Within scalar-relativistic r2SCAN, a single gas-phase pair of neutral B and Nb atoms (lowest electronic state found) is found to have a highest occupied orbital energy (1.5 Å apart) of -3.85 eV and a highest occupied orbital energy (1.6 Å apart) of -3.87 eV.
Within scalar-relativistic r2SCAN, a single gas-phase pair of neutral Ar and Nb atoms (lowest electronic state found) is found to have a highest occupied orbital energy (2 Å apart) of -3.20 eV, a highest occupied orbital energy (2.2 Å apart) of -3.19 eV, a highest occupied orbital energy (2.4 Å apart) of -3.24 eV, a highest occupied orbital energy (2.6 Å apart) of -3.32 eV and a highest occupied orbital energy (2.8 Å apart) of -3.40 eV.
Within scalar-relativistic r2SCAN, a single gas-phase pair of neutral Ar and La atoms (lowest electronic state found) is found to have a highest occupied orbital energy (0.6 Å apart) of -2.54 eV, a highest occupied orbital energy (0.7 Å apart) of -2.64 eV, a highest occupied orbital energy (0.8 Å apart) of -3.71 eV, a highest occupied orbital energy (0.9 Å apart) of -3.02 eV, a highest occupied orbital energy (1 Å apart) of -2.92 eV and a highest occupied orbital energy (1.1 Å apart) of -3.39 eV.
Within scalar-relativistic r2SCAN, an isolated pair of neutral Ne and Lu atoms (lowest electronic state found) is found to have a highest occupied orbital energy (0.25 Å apart) of -3.11 eV, a highest occupied orbital energy (0.3 Å apart) of -3.35 eV, a highest occupied orbital energy (0.35 Å apart) of -4.36 eV, a highest occupied orbital energy (0.4 Å apart) of -5.44 eV, a highest occupied orbital energy (0.45 Å apart) of -4.56 eV and a highest occupied orbital energy (0.5 Å apart) of -3.80 eV.